Simulation summary

isolated Ag adatom on a 1T-ZrS2 monolayer / transition-state theory on r2SCAN+rVV10 (remark: this method missed its lab check on barriers; may depend on the cell and k-mesh) / rate per path of hopping in the easiest direction (25 °C): 2.5e+09 s⁻¹ / rate per path of hopping in the easiest direction (100 °C): 9.3e+09 s⁻¹ / rate per path of hopping in the easiest direction (250 °C): 4.2e+10 s⁻¹
single Au adatom on bare rutile TiO2(110) / transition-state theory on rev-vdW-DF2 with r2SCAN+rVV10's prefactor (remark: the same calculation in r2SCAN+rVV10 missed its lab check on barriers; depends on the slab's thickness) / rate per path of hopping in the easiest direction (25 °C): 1.2e+09 s⁻¹ / rate per path of hopping in the easiest direction (100 °C): 5.3e+09 s⁻¹ / rate per path of hopping in the easiest direction (250 °C): 2.9e+10 s⁻¹ / rate per path of hopping in the easiest direction (400 °C): 7.4e+10 s⁻¹